Computed values

With r²SCAN, we obtain for YTiSb (I4/mmm, No. 139) a ρλ figure of merit along the worst transport axis of 48.7 ×10⁻¹⁶ Ω m².
With r²SCAN+rVV10 shifted to the HSE06 gap, we obtain for ordered W0.75Mo0.25TeSe (P3m1, No. 156) a calculated onset energy in excess of the band gap E_g of 0.65 eV, an E_onset (direct absorption, α = 10/μm) of 1.72 eV, a coefficient of direct absorption for 589 nm light of 24 per μm and a maximum theoretical PV efficiency for a 0.5-micrometer-thick absorber (direct absorption only) of 15.9 %.
Calculations on recoil-free γ-ray resonance absorption by iridium-193 in TaMoIr6 (P4/mmm, No. 123) with r²SCAN yield a mean IS (vs. metallic Ir) of 0.47 mm/s.
With r²SCAN, we obtain for Rb3PrPm2O6 (C2/m, No. 12) (remark: 4f levels left out) a ΔE_hull of 1 meV atom⁻¹ and a volumetric mass density of 5.77 g cm⁻³.
Calculations on Ba2NpO4 (I4/mmm, No. 139) with r²SCAN yield a m_h (∥ ab) of 1.9 m0.
Calculations on CsAcZnSe3 (Cmcm) with r²SCAN+rVV10 yield a heat of formation of -1.66 eV atom⁻¹.
Calculations on CmSi2 (I41/amd, No. 141) with r²SCAN yield a mean net Bader charge per curium atom of 1.32 e and an average partial charge on silicon by Bader partitioning of -0.66 e.
With r²SCAN, we obtain for NiCu2Au (I4/mmm, No. 139) a n(Ni 3d) per atom summed over filled states of 9.0, a mean energy of the filled nickel 3d states measured from the Fermi level of -1.08 eV, a n(Cu 3d) per atom summed over filled states of 9.8, a mean energy of the filled copper 3d states measured from the Fermi level of -2.57 eV, a n(Au 5d) per atom summed over filled states of 9.7 and a mean energy of the filled gold 5d states measured from the Fermi level of -5.07 eV.